aqueous-phase [Ce(C2H4NO2)(OH)(H2O)5]+, dodecahedral, doublet, ligand bound by 1 amine N and 1 carboxyl O; ligand, in any protonation state: glycinate | B3LYP-D4/C-PCM with 12 explicit outer waters | number of hydrogen bonds donated to the outer waters: 10 | number of hydrogen bonds accepted from the outer waters: 7